DFT results

We ran r²SCAN+rVV10 on the rubidium dysprosium zinc telluride RbDyZnTe₃ (space group Cmcm, #63) and found that its shortest Zn–Te bond length is 2.63 Å, its shortest Dy–Te bond length is 3.07 Å and its shortest Rb–Te bond length is 3.65 Å.
When NaYNiWO6 (space group P21) is calculated with r²SCAN+U, the shortest W–O bond length is 1.81 Å, the shortest Ni–O bond length is 2.05 Å, the shortest Y–O bond length is 2.25 Å and the shortest Na–O bond length is 2.29 Å.
When the lanthanum bismuth titanium oxide La₂Bi₂Ti₃O₁₂ (space group Fmm2, #42) is calculated with r²SCAN, the shortest Ti–O bond length is 1.77 Å, the shortest Bi–O bond length is 2.19 Å and the shortest La–O bond length is 2.52 Å.
When matlockite-type gadolinium oxide chloride is calculated with r²SCAN, the shortest Gd–O bond length is 2.28 Å and the shortest Gd–Cl bond length is 3.09 Å.
We ran r²SCAN+U on GaVO2 (space group C2/m) and found that its shortest V–O bond length is 1.99 Å and its shortest Ga–O bond length is 2.04 Å.
When AlAgGeS₄ (space group I4̄, #82) is calculated with r²SCAN, the shortest Ge–S bond length is 2.23 Å, the shortest Al–S bond length is 2.26 Å and the shortest Ag–S bond length is 2.55 Å.
When the strontium chromium tantalum oxide Sr₄CrTaO₈ (space group Cmmm, #65) is calculated with r²SCAN+U, the shortest Ta–O bond length is 1.95 Å, the shortest Cr–O bond length is 1.96 Å and the shortest Sr–O bond length is 2.42 Å.
When the rubidium lutetium sulfide RbLuS₂ (space group R3̄m, #166) is calculated with r²SCAN+rVV10, the shortest Lu–S bond length is 2.70 Å and the shortest Rb–S bond length is 3.28 Å.
We ran r²SCAN on BaTa2O3(AsO4)2 (space group R-3m) and found that its shortest As–O bond length is 1.65 Å, its shortest Ta–O bond length is 1.89 Å and its shortest Ba–O bond length is 2.90 Å.
When SrBr₂·H₂O (space group Pnma, #62) is calculated with r²SCAN, the shortest O–H bond length is 0.97 Å, the shortest Sr–O bond length is 2.66 Å and the shortest H–Br bond length is 2.71 Å.
When K2NiF4-type Rb2MgF4 (space group I4/mmm) is calculated with r²SCAN, the shortest Mg–F bond length is 1.99 Å and the shortest Rb–F bond length is 2.85 Å.
When the magnesium mercury oxide MgHgO₂ (space group R3̄m, #166) is calculated with r²SCAN, the shortest Hg–O bond length is 1.98 Å and the shortest Mg–O bond length is 2.12 Å.
When the platinum selenide PtSe₄ (space group P2₁/c, #14) is calculated with r²SCAN+rVV10, the shortest Se–Se bond length is 2.36 Å and the shortest Pt–Se bond length is 2.50 Å.
We ran r²SCAN on In₂Ag₂SiS₆ (space group Cc, #9) and found that its shortest Si–S bond length is 2.12 Å, its shortest In–S bond length is 2.48 Å and its shortest Ag–S bond length is 2.54 Å.
We ran r²SCAN on barium aluminum borate difluoride (BaAl(BO₃)F₂) (space group P6₃/m, #176) and found that its shortest B–O bond length is 1.37 Å, its shortest Al–O bond length is 1.79 Å, its shortest Al–F bond length is 1.84 Å and its shortest Ba–F bond length is 2.87 Å.
We ran r²SCAN+rVV10 on BaV2F12 (space group C2) and found that its shortest V–F bond length is 1.71 Å and its shortest Ba–F bond length is 2.71 Å.